Simulation summary

Task: estimate the r²SCAN result for cubic Ta2MoRh intermetallic (Fm-3m).
Answer: centre of the filled Rh d states -3.90 eV